Simulation summary

compound, space group, system, functional, remark, result
m-ZrO2, -, "Ga_Zr-V_O associate, charge -1, on the O site with 3 Zr at 2.05 to 2.16 Å, atom: Zr with 6 O at 2.00 to 2.26 Å, 2.2 Å from the defect", PBEsol ΔSCF on r2SCAN geometries, "such values missed their lab check, which had only other elements", Zr 3d BE shift vs. pristine crystal -0.41 eV
CrB-type NbB, Cmcm, lattice parameters ordered b > a > c, r2SCAN + Boltzmann transport with electron-phonon scattering, this method missed its lab check on Hall coefficients for a constant mean free path, "ordinary R_H at 295 K (H ∥ a, low-field limit, negative if electron-like) -4.96 ×10⁻¹⁰ m³/C; 295 K ordinary Hall coeff. (low field, B along b, − for electrons, + for holes) -2.93 ×10⁻¹⁰ m³/C; weak-field ordinary Hall constant at 295 K for a c-axis field (positive if hole-like) -7.60 ×10⁻¹⁰ m³/C; low-field ordinary Hall constant at 295 K, averaged over field directions (positive if hole-like) -5.16 ×10⁻¹⁰ m³/C; phonon-limited μ_H at 295 K (from directional averages) 55 cm²/(V s)"